Computed values

Q: What does hybrid DFT (HSE06) give for YbHg3 [P63/mmc] (remark: 4f levels left out)?
A: The calculated electronic band gap is 0.00 eV.

Task: estimate the HISS result for ZnTa₂O₆ (zinc tantalate) [Imm2, no. 44].
Answer: calculated electronic band gap 5.27 eV
In experiments on ZnTa2O6 (Pbcn), the band gap is 4.36 eV.

Task: estimate the r2SCAN+SOC result for the Ga₃NAsSb (100) surface [Imm2, no. 44] (3.7 Å slab).
Answer: calculated electronic band gap 0.00 eV

Task: estimate the hybrid DFT (HSE06) result for the (11-20) surface of RhCo2Al4 [R-3m] (10.2 Å film).
Answer: calculated electronic band gap 0.00 eV